{"compound": "Ag₂NaCsSe₂", "space_group": "P3̄m1", "method": "HSE", "ΔH_f [eV atom⁻¹]": -0.76}
{"compound": "Zr2MoPd", "space_group": "P4/mmm", "method": "GGA-PBEsol", "ΔH_f [eV atom⁻¹]": -0.41}
{"compound": "SrMgAl2", "space_group": "R3m", "method": "HSE", "remark": "doubtful: it includes the strain energy of another functional's geometry", "ΔH_f [eV atom⁻¹]": -0.09}
{"compound": "Sn₄SSe₃", "space_group": "Pmmm", "method": "PET-MAD-S 1.6 (machine-learned potential)", "ΔH_f [eV atom⁻¹]": -0.41}